Computed values

LDA run on CaTi2O4 (space group Cmcm), Pb substituting for Ti, 1 in 12 finished: DOS near E_F (about ±0.4 eV) = 0.429 states/eV per atom
r2SCAN run on Ni2HfSi2 (space group #139), Pd on the Si site (Pd_Si), 10% Pd finished: DOS near E_F (about ±0.4 eV) = 0.584 states/eV per atom
PBEsol run on Co3Ru3Mo2 (space group #38), neutral vacant Mo site (Va_Mo) (site 1 of 2), 32-atom cell finished: DOS near E_F (about ±0.4 eV) = 1.094 states/eV per atom
PBEsol run on VNbO4 (space group Pmma), neutral O vacancy (next to 2 Nb and 1 V), 24-atom cell finished: DOS near E_F (about ±0.4 eV) = 0.500 states/eV per atom, spin polarisation of the electronic states near the Fermi level = 30.54 %, net μ_spin per cell = 5.874 μ_B, maximum spin magnetic moment on a single atom = 1.069 μ_B
optB88-vdW run on W2Ir2PO9 (space group #8), far pair finished: DOS near E_F (about ±0.4 eV) = 0.350 states/eV per atom
r2SCAN run on CrW5Mo3 (space group #44) finished: DOS near E_F (about ±0.4 eV) = 0.520 states/eV per atom, Mo8Cr–W8Cr mixing energy (I4/mmm endmembers as reference) = -3.236 meV per atom
r2SCAN+SOC run on A15 Nb3Si, Sb on the Si site (Sb_Si), 1 in 8 finished: DOS near E_F (about ±0.4 eV) = 0.987 states/eV per atom
LDA run on AuPdTi6 (space group #200), Zn on the Pd site (Zn_Pd), 1 in 4 finished: DOS near E_F (about ±0.4 eV) = 1.233 states/eV per atom
BEEF-vdW run on CoPtSe4, sheet finished: DOS near E_F (about ±0.4 eV) = 0.793 states/eV per atom
TM run on Pt3Zr2Se10 (space group #164), Sb on the Se site (Sb_Se) (site 4 of 5), 1 in 30 finished: DOS near E_F (about ±0.4 eV) = 0.202 states/eV per atom
r2SCAN-L run on Nb5Te4 (space group #87), Bi on the Nb site (Bi_Nb) (12-fold site), 1 in 15 finished: DOS near E_F (about ±0.4 eV) = 0.453 states/eV per atom
AM05 run on BiCuBa (space group #187), neutral antisite Bi on the Cu sublattice (Bi_Cu), 24-atom cell finished: DOS near E_F (about ±0.4 eV) = 0.329 states/eV per atom
LDA run on TaSiTe (space group P4/nmm), Se substituting for Te, 1 in 8 finished: DOS near E_F (about ±0.4 eV) = 0.431 states/eV per atom
r2SCAN run on Pd2FeO6, neutral vacant Fe site (Va_Fe) in a sheet, 36-atom cell finished: DOS near E_F (about ±0.4 eV) = 0.277 states/eV per atom, spin polarisation of the electronic states near the Fermi level = -89.63 %, net μ_spin per cell = 10 μ_B, maximum spin magnetic moment on a single atom = 2.267 μ_B
optB86b-vdW run on Rh3FeSc4 (space group #139), neutral antisite Sc on the Rh sublattice (Sc_Rh) (site 2 of 2), 32-atom cell (remark: doubtful: the average over energy may be far from the value at the Fermi level itself, and can even change the other way) finished: DOS near E_F (about ±0.4 eV) = 0.515 states/eV per atom
LDA run on Y6As3TeS2 (space group #12) finished: DOS near E_F (about ±0.4 eV) = 0.338 states/eV per atom
vdW-DF-cx run on Cu4W (space group #6), neutral interstitial O (O_i), 30-atom cell finished: DOS near E_F (about ±0.4 eV) = 0.499 states/eV per atom
r2SCAN run on Ga3CuIr4La2 (space group #115), neutral vacant Ir site (Va_Ir) (site 1 of 3), 30-atom cell finished: DOS near E_F (about ±0.4 eV) = 0.463 states/eV per atom
PBEsol run on SnAgPd2 (space group #225) finished: DOS near E_F (about ±0.4 eV) = 0.392 states/eV per atom, G_H = 24.41 GPa, Young's modulus (Voigt–Reuss–Hill average) = 69.60 GPa, single-crystal elastic constant C11 = 158.7 GPa, single-crystal elastic constant C12 = 154.7 GPa, single-crystal elastic constant C44 = 72.05 GPa
r2SCAN run on Ni2YCaAs2 (space group #164), Na on the Ca site (Na_Ca), 1 in 4 finished: DOS near E_F (about ±0.4 eV) = 0.534 states/eV per atom
TM run on Ti2ZrHfN4 (space group #99) finished: DOS near E_F (about ±0.4 eV) = 0.393 states/eV per atom
PBEsol run on W (space group Pm-3n), Lu substituting for W (12-fold site), 1 in 32 finished: DOS near E_F (about ±0.4 eV) = 0.534 states/eV per atom
HSEsol run on PtLu2(010) surface (space group #62), 6.9 Å film finished: DOS near E_F (about ±0.4 eV) = 0.786 states/eV per atom
HSE06 run on SnPdPtRh (space group #47), neutral vacant Pt site (Va_Pt), 32-atom cell finished: DOS near E_F (about ±0.4 eV) = 0.586 states/eV per atom
TASK run on CrB-type MnB, Cu on the Mn site (Cu_Mn), 1 in 12 finished: DOS near E_F (about ±0.4 eV) = 0.334 states/eV per atom, spin polarisation of the electronic states near the Fermi level = -3.56 %, net μ_spin per cell = 26.65 μ_B, maximum spin magnetic moment on a single atom = 2.747 μ_B
TM run on cubic perovskite BaMoO3 (space group Pm-3m), Ca substituting for Mo, 1 in 8 finished: DOS near E_F (about ±0.4 eV) = 0.356 states/eV per atom
PBEsol run on Cu6Pt (space group #148), neutral interstitial O (O_i), 28-atom cell finished: DOS near E_F (about ±0.4 eV) = 0.317 states/eV per atom
LDA run on Y6ZnTe3S2 (space group C2/m), Cl substituting for S, 1 in 6 finished: DOS near E_F (about ±0.4 eV) = 0.455 states/eV per atom
r2SCAN+rVV10 run on Ga9Sr5 (space group #12), neutral vacant Ga site (Va_Ga) (3-fold site), 42-atom cell finished: DOS near E_F (about ±0.4 eV) = 0.392 states/eV per atom
HISS run on Ta3B2 (space group P4/mbm), Ir substituting for Ta (6-fold site), 1 in 18 finished: DOS near E_F (about ±0.4 eV) = 0.192 states/eV per atom
PBEsol run on VNb2Ta4 (space group #11) finished: DOS near E_F (about ±0.4 eV) = 1.384 states/eV per atom, Ta4Nb3–Ta4V3 mixing energy (R-3m endmembers as reference) = 15.28 meV per atom
HSE06 run on Ge2SiC (space group #6), neutral interstitial C (C_i), 24-atom cell finished: DOS near E_F (about ±0.4 eV) = 0.049 states/eV per atom